When GaBSbP (No. 24) is calculated with PBE, the average distance between Sb and its 4 nearest neighbours is 2.490 Å. We ran PBE on ordered Ga0.5Al0.5Sb (No. 8) and found that its average distance between Sb and its 4 nearest neighbours is 2.691 Å. When ordered AlSb0.6P0.2As0.2 (No. 1) is calculated with PBE, the average distance between Sb and its 4 nearest neighbours is 2.681 Å. When In2Al5AsSbP5 (No. 8) is calculated with PBEsol, the average distance between Sb and its 4 nearest neighbours is 2.642 Å and the average distance between P and its 4 nearest neighbours is 2.441 Å.